When Cu2AlGaSe4 (I-4, tetragonal) is calculated with r²SCAN, the ΔEf is -0.67 eV atom⁻¹.
When AsCu3 (Pm-3m, cubic) is calculated with RPA@r2SCAN (remark: doubtful: it includes the strain energy of another functional's geometry), the ΔEf is -0.02 eV atom⁻¹. When AsCu3 (phase not stated) is measured, the formation enthalpy is -2.8 kcal/mol (298 K).